Q: What does HSE06+D3 give for a freestanding sheet of NbSe₂I₂ in C2/m (2-layer-thick film)?
A: The calculated smallest direct gap is 2.018 eV.

Task: estimate the vdW-DF3-opt2 result for a sheet of La2SnI2 in P-3m1 (3 layers).
Answer: calculated smallest direct gap 0.330 eV

Q: What does HSE06 give for beta-PtO2 in Pnnm?
A: The calculated smallest direct gap is 2.323 eV.

Task: estimate the HSEsol result for BaScCuSe₃ in P2₁/m.
Answer: calculated smallest direct gap 1.270 eV

Task: estimate the HSE12 result for the KBiSTe (112̄0) surface in R3m (slab thickness = 8.6 Å).
Answer: calculated smallest direct gap 2.640 eV

Task: estimate the HISS+SOC result for the In₅As₄Sb (100) surface in Imm2 (slab thickness = 6.6 Å).
Answer: calculated smallest direct gap 1.253 eV

Q: What does HSE06+D3(BJ) give for Hf₅S₆Se₄ in C2/m?
A: The calculated smallest direct gap is 1.641 eV and the hole mass (harmonic mean over directions) is 0.319 m_e.

Q: What does GW (G0W0@r2SCAN) give for the magnesium acetylide (100) surface in P4₂/mnm (slab thickness = 7.8 Å)?
A: The calculated smallest direct gap is 5.691 eV.

Task: estimate the HISS+SOC result for the (100) surface of Tl2HgSnTe4 in I-42m (12.6 Å film).
Answer: calculated smallest direct gap 1.135 eV

Q: What does r2SCAN+SOC give for Pb₃SnS₃Se in R3m (remark: doubtful: the gap is so narrow that the bands may be crossed or inverted)?
A: The calculated smallest direct gap is 0.022 eV.

Task: estimate the HSE06 result for a film, in (110) orientation, of strontium hexafluorotitanate (thickness ≈ 9 Å, indices referred to the ordered cell).
Answer: calculated smallest direct gap 5.254 eV

Q: What does HSE06 give for platinum disulfide in Pbca?
A: The calculated smallest direct gap is 2.303 eV.

Task: estimate the HSE06 result for the CsC (010) surface in Pnma (slab thickness = 7.4 Å) (remark: doubtful: the cells may differ in a second way, such as a distortion that only some of them made, so their differences needn't come from the stated change).
Answer: calculated smallest direct gap 2.791 eV

Task: estimate the HSE06 result for the laurionite-type SrHOI (010) surface (slab thickness = 6.3 Å).
Answer: calculated smallest direct gap 4.195 eV

Q: What does LDA give for a freestanding sheet of vanadyl phosphate in P4/nmm (2-layer-thick film)?
A: The calculated smallest direct gap is 1.824 eV.

Q: What does PBEsol give for the SrO₃ (100) surface in Aea2 (slab thickness = 11.7 Å)?
A: The calculated smallest direct gap is 2.220 eV.

Task: estimate the HSE06 result for the (010) surface of CaH2F4 in Fddd (5.0 Å film).
Answer: calculated smallest direct gap 9.340 eV

Q: What does HSEsol give for the NbVO₅ (100) surface in P4/nmm (slab thickness = 16.9 Å)?
A: The calculated smallest direct gap is 3.096 eV.

Task: estimate the HSE06 result for the (100) surface of AgZn2AlSe4 in I-42m (11.5 Å film).
Answer: calculated smallest direct gap 2.098 eV

Task: estimate the HSE06 result for the (11-20) surface of InBiTe2 in R3m (13.1 Å film).
Answer: calculated smallest direct gap 1.081 eV

Q: What does HSE06 give for the (100) surface of Ag2Ga2SSe3 in C2 (5.4 Å film)?
A: The calculated smallest direct gap is 2.603 eV.

Task: estimate the HSE12s result for the Rb₂CdFCl₃ (100) surface in Immm (slab thickness = 11.1 Å).
Answer: calculated smallest direct gap 5.204 eV

Q: What does r2SCAN+D3(BJ) give for the Na₂HgSnSe₄ (100) surface in I4̄ (slab thickness = 16.8 Å)?
A: The calculated smallest direct gap is 1.681 eV.

Q: What does r²SCAN give for gallium tantalate in Pnc2?
A: The calculated smallest direct gap is 4.187 eV.

Task: estimate the HSE06+D3(BJ) result for a freestanding sheet of CdHgTe₂ in P2₁/c (2-layer-thick film).
Answer: calculated smallest direct gap 1.490 eV and hole mass (harmonic mean over directions) 0.273 m_e

Task: estimate the MS-B86bl result for FrRbCu₂Te₂ in Cm.
Answer: calculated smallest direct gap 0.736 eV

Q: What does sX-LDA give for the In₃Ga₂P₅ (100) surface in I4̄m2 (slab thickness = 8.0 Å)?
A: The calculated smallest direct gap is 1.702 eV.

Task: estimate the HSE06 result for the Cs₂PbZn₂S₄ (010) surface in C2/m (slab thickness = 8.1 Å).
Answer: calculated smallest direct gap 2.633 eV

Q: What does HISS give for the Cd₃Zn₂Se₂Te₃ (010) surface in Imm2 (slab thickness = 8.7 Å)?
A: The calculated smallest direct gap is 2.303 eV.

Task: estimate the HSEsol+SOC result for the Ge₂STe (110) surface in P2₁/m (slab thickness = 9.9 Å).
Answer: calculated smallest direct gap 1.220 eV

Q: What does r2SCAN+D3(BJ)-ATM give for InGeS₃ in P3̄1m?
A: The calculated smallest direct gap is 2.168 eV.

Measurements on bulk ZnO (wurtzite, P63mc) find a band gap of 3.37 eV.
Q: What does r2SCAN-L give for the zinc oxide (100) surface in Pnma (slab thickness = 14.2 Å)?
A: The calculated smallest direct gap is 1.111 eV.